Q: What does PBE0-D3(BJ)/SMD//B3LYP-D4 give for the aqueous cleavage of the Ge-O bond of GeF3-OSiH3 (a cluster model of SiGe's oxide) by HF (3 further explicit waters, etchant at 1 mol/L, associative path) (remark: this method missed its lab check)?
A: The Gibbs energy of the first intermediate relative to the separated reactants (adduct, 25 °C) is -23.1 kJ/mol and the Gibbs energy of the second transition state relative to the separated reactants (Ge-O forms and H transfer, 25 °C) is -11.1 kJ/mol.

Q: What does PBE0-D3(BJ)/SMD//B3LYP-D4 give for the aqueous cleavage of the Si-N bond of SiCl(OH)2-NHSiH3 (a cluster model of nitride with leftover Cl) by F⁻ (3 further explicit waters, etchant at 1 mol/L, associative path) (remark: this method missed its lab check)?
A: The Gibbs energy of the first intermediate relative to the separated reactants (adduct, 25 °C) is -8.7 kJ/mol, the Gibbs energy of the second transition state relative to the separated reactants (H transfer, 25 °C) is 55.7 kJ/mol, the Gibbs energy of the second intermediate relative to the separated reactants (adduct, 25 °C) is 50.6 kJ/mol and the Gibbs energy of the third transition state relative to the separated reactants (Si-N breaks, 25 °C) is 61.4 kJ/mol.

Task: estimate the ωB97M-V/C-PCM//B3LYP-D4 result for the aqueous cleavage of the Si-O bond of Si(CH3)2F-OSiH3 (a cluster model of a low-k organosilicate) by water (3 further explicit waters, in pure water, associative path) (remark: this method missed its lab check).
Answer: Gibbs energy of the first intermediate relative to the separated reactants (adduct, 25 °C) 98.1 kJ/mol and Gibbs energy of the second intermediate relative to the separated reactants (adduct, 25 °C) 104.4 kJ/mol

Q: What does ωB97M-V/SMD//B3LYP-D4 give for Ge silicate Ge-O scission by HF2⁻ (GeF3-OSi(OH)3 cluster, aqueous phase) (3 further explicit waters, etchant at 1 mol/L, associative path) (remark: this method missed its lab check)?
A: The Gibbs energy of the first intermediate relative to the separated reactants (adduct, 25 °C) is -65.0 kJ/mol, the Gibbs energy of the second transition state relative to the separated reactants (Ge-O forms, 25 °C) is -50.3 kJ/mol, the Gibbs energy of the second intermediate relative to the separated reactants (adduct, 25 °C) is -83.9 kJ/mol, the Gibbs energy of the third transition state relative to the separated reactants (3 H transfers, 25 °C) is -67.9 kJ/mol, the Gibbs energy of the third intermediate relative to the separated reactants (adduct, 25 °C) is -72.9 kJ/mol and the Gibbs energy of the fourth transition state relative to the separated reactants (Ge-O breaks, 25 °C) is -47.0 kJ/mol.